trigonal SrAlSnH in P3m1 by PBEsol on HSE06 bands+SOC => μp at 300 K (isotropic average) 636.0 cm²/Vs, hole mobility perpendicular to the c axis at 300 K 865.8 cm²/Vs
cubic InN in F-43m, -1% uniaxial strain along [110] by PBEsol on HSE06 bands+SOC (remark: doubtful) => μp at 300 K (isotropic average) 129.8 cm²/Vs, longitudinal hole mobility μh (along the stress, T = 300 K) 225.6 cm²/Vs, 300 K mobility of holes averaged over directions perpendicular to the stress 81.88 cm²/Vs [observed: unstrained InN (wurtzite, P63mc): hole mobility 30 cm²/(V s) (300 K)]